Simulation summary

crystal, system, method, remark, E − E_Pca2_1 [meV per formula unit]
"aluminum- and silicon-doped HfO2 in the nonpolar Pbcn o-phase (6.25% and 3.12% of cation sites, respectively) with a compensating oxygen deficiency of 1.56% of the O sites", "stress-free, one quasi-random Hf29Al2SiO63 cell", GGA-PBEsol, not checked against measurements, 47.8
"In,Ta co-doped antipolar orthorhombic Pbca ZrO2 with 6.25% In and 6.25% Ta on the cation sites", "stress-free, one quasi-random Zr28In2Ta2O64 cell", r²SCAN, not checked against measurements, -8.1
monoclinic (P21/c) ZrO2 with Si on 6.25% of the cation sites and uncompensated vacancies on 3.12% of the O sites, "stress-free, one quasi-random Zr30Si2O62 cell", r2SCAN+rVV10, not checked against measurements, -17.6
antipolar orthorhombic (Pbca) HfO2 with Al on 18.8% of the cation sites and compensating vacancies on 4.69% of the O sites, "stress-free, one quasi-random Hf26Al6O61 cell", r2SCAN+rVV10, not checked against measurements; the polar phase is strongly distorted, -11.6
monoclinic (P21/c) Hf0.5Zr0.5O2 with Gd on 3.12% of the cation sites and F on 1.56% of the anion sites, "stress-free, one quasi-random Zr16Hf15GdO63F cell", r²SCAN, not checked against measurements, -51.4
"HfO2 + 6.25 at.% In (cation basis), orthorhombic Pbca, antipolar, with 1.56% of O sites empty to balance the dopant charge", "stress-free, one quasi-random Hf30In2O63 cell", r2SCAN+rVV10, not checked against measurements, -15.5
monoclinic (P21/c) Hf0.5Zr0.5O2 with S on 3.12% of the anion sites, "stress-free, one quasi-random Hf16Zr16O62S2 cell", HSE06 on r2SCAN+rVV10 geometries, not checked against measurements, -68.7
"vacancy-compensated antipolar Pbca-HfO2 (3.12 cation% La, 3.12 cation% Gd, 1.56% of O sites vacant)", "stress-free, one quasi-random Hf30LaGdO63 cell", GGA-PBEsol, not checked against measurements, -14.7
"lanthanum-doped ZrO2, monoclinic P21/c polymorph, 12.5% cation-site substitution, 3.12% of O sites vacant as compensation", "stress-free, one quasi-random Zr28La4O62 cell", LDA, not checked against measurements; the polar phase is strongly distorted, 13.1
monoclinic (P21/c) HfO2 with Ti on 25% of the cation sites, "stress-free, one quasi-random Hf24Ti8O64 cell", HSE06 on r2SCAN+rVV10 geometries, not checked against measurements, -90.4
"antipolar orthorhombic (Pbca) ZrO2 with Y on 3.12% of the cation sites, Ga on 3.12% of the cation sites and compensating vacancies on 1.56% of the O sites", "stress-free, one quasi-random Zr30YGaO63 cell", GGA-PBEsol, not checked against measurements, -9.3
"Lu,Ta co-doped antipolar orthorhombic Pbca Hf0.5Zr0.5O2 with 12.5% Lu and 12.5% Ta on the cation sites", "stress-free, one quasi-random Hf12Zr12Lu4Ta4O64 cell", r2SCAN+rVV10, not checked against measurements, -16.9
"tetragonal (P42/nmc) phase of ZrO2 doped with Cr on 12.5% of cation sites, with 3.12% of the O sites vacant for charge compensation", "stress-free, one quasi-random Zr28Cr4O62 cell", GGA-PBEsol, "the same calculation in r2SCAN+rVV10 missed its lab check; the tetragonal cell is distorted, and is tetragonal only on average", -19.5
"tetragonal (P42/nmc) phase of Hf0.5Zr0.5O2 doped with Sb on 18.8% of cation sites, with 4.69% of the O sites vacant for charge compensation", "stress-free, one quasi-random Hf13Zr13Sb6O61 cell", GGA-PBEsol, "the same calculation in r2SCAN+rVV10 missed its lab check; the tetragonal cell is distorted, and is tetragonal only on average", -10.7
"boron-doped HfO2, monoclinic P21/c polymorph, 12.5% cation-site substitution, 3.12% of O sites vacant as compensation", "stress-free, one quasi-random Hf28B4O62 cell", r²SCAN, not checked against measurements, -75.8
non-polar orthorhombic (Pbcn) Hf0.75Zr0.25O2 with uncompensated vacancies on 3.12% of the O sites, "stress-free, one quasi-random Hf24Zr8O62 cell", GGA-PBEsol, not checked against measurements, 103.1